Crystal	Symmetry	Functional	Refr. index	Double refraction	experimental value
monoclinic NbAsO4	C2/c, No. 15	r2SCAN, of the electrons alone, at long wavelengths	2.380	0.426	-
BaYCuS3	Cmcm	r2SCAN, of the electrons alone	2.456	0.159	-
monoclinic Nd2Ti3O9	C2/m, No. 12	r2SCAN, of the electrons alone, at long wavelengths	2.349	0.019	-
Nb2O5	P1	r2SCAN, of the electrons alone, at long wavelengths	2.145	0.129	Nb2O5 (B, C2/c): refractive index 2.64 (at 632.8 nm)